Computed values

- adsorbate-free monoclinic HfO₂(1̄11) surface, ordered monolayer of the thiol C11H24S (R-SH → RS* + H*, R = undecyl, H* on a surface anion), coverage 2.29 molecules nm⁻², 1 per surface cell: r2SCAN+rVV10 on rev-vdW-DF2 geometries (remark: not checked against measurements) SAM formation energy per molecule vs the unfunctionalized surface and gas-phase precursor (negative if exothermic) -2.66 eV
- clean copper (111) surface, ordered monolayer of the thiol C7H8S (R-SH → RS* + ½ H2, R = benzyl), coverage 3.64 molecules nm⁻², 1 per surface cell: rev-vdW-DF2 (remark: not checked against measurements; without the metal adatoms that real thiolates bind) SAM formation energy per molecule vs the unfunctionalized surface and gas-phase precursor (negative if exothermic) -1.56 eV, ΔE_rxn per unit area (vs uncoated surface + gas, negative if exothermic) -5.7 eV/nm²
- clean ruthenium (0001) surface, ordered monolayer of the thiol C12H26S (R-SH → RS* + ½ H2, R = dodecyl), coverage 4.54 molecules nm⁻², 2 per surface cell: rev-vdW-DF2 (remark: not checked against measurements) SAM formation energy per molecule vs the unfunctionalized surface and gas-phase precursor (negative if exothermic) -3.13 eV, ΔE_rxn per unit area (vs uncoated surface + gas, negative if exothermic) -14.2 eV/nm², work function of the surface without the monolayer 5.34 eV
- clean tungsten (110) surface, ordered monolayer of the carboxylic acid C13H26O2 (R-COOH → RCOO* + ½ H2, R = dodecyl), coverage 4.04 molecules nm⁻², 2 per surface cell: r2SCAN+rVV10 on rev-vdW-DF2 geometries (remark: not checked against measurements) SAM formation energy per molecule vs the unfunctionalized surface and gas-phase precursor (negative if exothermic) -3.18 eV, work function of the surface without the monolayer 5.02 eV
- hydroxylated (0001) surface of α-quartz SiO₂ (geminal silanols, 9.7 OH/nm²), ordered monolayer of the silanetriol C11H26O4Si (O-H* + R-Si(OH)3 → O-Si(OH)2R* + H2O, R = 11-hydroxyundecyl), coverage 3.25 molecules nm⁻², 2 per surface cell: optB88-vdW on rev-vdW-DF2 geometries (remark: not checked against measurements; the silanes aren't cross-linked; includes a rearrangement of the surface) SAM formation energy per molecule vs the unfunctionalized surface and gas-phase precursor (negative if exothermic) -1.75 eV
- clean gold (111) surface, ordered monolayer of the carboxylic acid C19H38O2 (R-COOH → RCOO* + ½ H2, R = octadecyl), coverage 3.92 molecules nm⁻², 2 per surface cell: rev-vdW-DF2 (remark: not checked against measurements; without the herringbone reconstruction) SAM formation energy per molecule vs the unfunctionalized surface and gas-phase precursor (negative if exothermic) -1.18 eV, ΔE_rxn per unit area (vs uncoated surface + gas, negative if exothermic) -4.6 eV/nm², work function of the surface without the monolayer 5.49 eV
- Si(100)-(2×1), with one H on each dimer atom, ordered monolayer of the alkyne C12H5F17 (Si-H* + R-C≡CH → Si-CH=CHR*, R = 1H,1H,2H,2H-perfluorodecyl), 3.38 molecules per nm², 2 per cell: BEEF-vdW on rev-vdW-DF2 geometries (remark: not checked against measurements) SAM formation energy per molecule vs the unfunctionalized surface and gas-phase precursor (negative if exothermic) -2.74 eV
- hydroxylated α-Al2O3(0001), with 15.3 bridging OH per nm², ordered monolayer of the aminosilane C14H16F17NSi (O-H* + R-SiMe2(NMe2) → O-SiMe2R* + HNMe2, R = 1H,1H,2H,2H-perfluorodecyl), 3.41 molecules per nm², 2 per cell: r2SCAN+rVV10 on rev-vdW-DF2 geometries (remark: not checked against measurements) SAM formation energy per molecule vs the unfunctionalized surface and gas-phase precursor (negative if exothermic) 0.44 eV
- clean tantalum (110) surface, ordered monolayer of the phosphonic acid C18H39O3P (R-PO(OH)2 → RPO3H* + ½ H2, R = octadecyl), coverage 3.72 molecules nm⁻², 2 per surface cell: BEEF-vdW on rev-vdW-DF2 geometries (remark: not checked against measurements) SAM formation energy per molecule vs the unfunctionalized surface and gas-phase precursor (negative if exothermic) -3.81 eV, work function of the surface without the monolayer 5.00 eV
- clean silver (111) surface, ordered monolayer of the phosphonic acid C8H19O3P (R-PO(OH)2 → RPO3H* + ½ H2, R = octyl), coverage 4.63 molecules nm⁻², 1 per surface cell: rev-vdW-DF2 (remark: not checked against measurements) SAM formation energy per molecule vs the unfunctionalized surface and gas-phase precursor (negative if exothermic) -1.62 eV, ΔE_rxn per unit area (vs uncoated surface + gas, negative if exothermic) -7.5 eV/nm², work function of the surface without the monolayer 4.77 eV
- clean molybdenum (110) surface, ordered monolayer of the thiol C6H6S (R-SH → RS* + ½ H2, R = phenyl), coverage 3.58 molecules nm⁻², 1 per surface cell: r2SCAN+rVV10 on rev-vdW-DF2 geometries (remark: not checked against measurements) SAM formation energy per molecule vs the unfunctionalized surface and gas-phase precursor (negative if exothermic) -3.01 eV, work function of the surface without the monolayer 4.76 eV
- clean cobalt (0001) surface, ordered monolayer of the sulfonic acid C18H38O3S (R-SO3H → RSO3* + ½ H2, R = octadecyl), coverage 3.81 molecules nm⁻², 1 per surface cell: r2SCAN+rVV10 on rev-vdW-DF2 geometries (remark: not checked against measurements) SAM formation energy per molecule vs the unfunctionalized surface and gas-phase precursor (negative if exothermic) -2.84 eV, work function of the surface without the monolayer 5.11 eV